We ran rev-vdW-DF2 on Zr in place of one Al atom in the top plane of the Al-terminated RuAl(100) surface and found that its height of Zr above the clean surface's top atoms is 0.28 Å, its displacement of Zr from the lattice site is 0.28 Å, its distance from Zr to the nearest Ru is 2.59 Å, its distance from Zr to the nearest Al is 3.07 Å, its Bader charge of Zr is 1.22 e and its largest displacement of a host atom is 0.07 Å. We ran rev-vdW-DF2 on Zr in place of one Mo atom 2.1 Å below the Mo(110) surface and found that its height of Zr above the clean surface's top atoms is -2.12 Å, its displacement of Zr from the lattice site is 0.00 Å, its distance from Zr to the nearest Mo is 2.74 Å, its Bader charge of Zr is 1.04 e and its largest displacement of a host atom is 0.10 Å. When one Zr atom replacing one Si atom 1.5 Å under the Si-terminated (111) face of CoSi2 is calculated with rev-vdW-DF2, the height of Zr above the clean surface's top atoms is -1.16 Å, the displacement of Zr from the lattice site is 0.30 Å, the distance from Zr to the nearest Co is 2.45 Å, the distance from Zr to the nearest Si is 2.66 Å, the Bader charge of Zr is 1.35 e and the largest displacement of a host atom is 0.51 Å. We ran rev-vdW-DF2 on Al-terminated θ-CuAl2(001) with one Cu atom 1.0 Å below the surface replaced by Zr (Zr displaced from the lattice site after relaxation) (remark: a whole plane shifted sideways, so it may depend on the slab's size) and found that its height of Zr above the clean surface's top atoms is -0.53 Å, its displacement of Zr from the lattice site is 0.81 Å, its distance from Zr to the nearest Al is 2.80 Å, its distance from Zr to the nearest Cu is 2.94 Å, its Bader charge of Zr is 0.82 e and its largest displacement of a host atom is 1.38 Å.